Calculated properties

- amorphous Ga-Zn-O with Ga:Zn = 2:1, Ga atom (neighbours O at 1.89, 1.95, 1.95 and 2.03 Å; H at 1.62 Å; nearest metal Ga at 2.76 Å; 1.62 Å from the defect) at an O vacancy holding two H (charge 0; as two H on metals; the missing O was bonded to 2 Ga and 2 Zn; nearest metals Ga at 2.2 Å, Ga at 2.4 Å, Zn at 2.5 Å, Zn at 2.6 Å and Ga at 3.6 Å): r2SCAN ΔSCF (remark: not checked against measurements; a learned potential made the glass) Ga 2p XPS binding energy shift vs. the mean over Ga atoms in the defect-free film -0.66 eV
- 2-atom Mn nanocluster on β-Si3N4(10-10) whose surface holds 4.5 NH2 and 4.5 NH per nm², before reaction with the surface: r2SCAN+rVV10 (remark: this method missed its lab check; may include a change of the surface itself) energy change on going from the flat-lying to the heaped or upright form 0.14 eV
- InGaZnO4 (amorphous, low density, 4.75 g/cm³), H atom (neighbours Zn at 1.77 Å (which has 3 O), In at 1.88 Å (4 O); nearest O at 2.80 and 2.83 Å) at an O vacancy with one H 3.1 Å away (charge 0; as H on metal; the missing O was bonded to 1 In, 1 Ga and 1 Zn; the metals nearest to the vacant site are In at 1.7 Å, Zn at 2.2 Å, Zn at 3.2 Å, In at 3.4 Å and Ga at 3.4 Å): HSE06 on r2SCAN geometries (remark: not checked against measurements; a learned potential made the glass; this form is never the stable one in HSE06) isotropic ¹H HFCC 20.6 MHz, A_min(¹H) (hyperfine principal value of smallest magnitude) 18.8 MHz, intermediate-magnitude principal value of the ¹H hyperfine tensor 19.3 MHz, principal value of A(¹H) with the largest magnitude 23.6 MHz
- amorphous Ga-Zn-O with Ga:Zn = 1:1, H atom (of a hydroxyl; nearest O at 0.978 and 2.10 Å; its O has Zn at 2.05 Å (which has 4 O), Ga at 2.08 Å (5 O), Zn at 2.15 Å (4 O)) at interstitial H (charge +1; as a hydroxyl; nearest metals Zn at 2.4 Å, Ga at 2.4 Å, Zn at 2.4 Å, Ga at 2.6 Å and Zn at 3.0 Å): DFT-r2SCAN (remark: such values missed their lab check, which had only other elements; a learned potential made the glass) C_Q (e²qQ/h) of ²H 0.258 MHz, quadrupolar asymmetry 0.03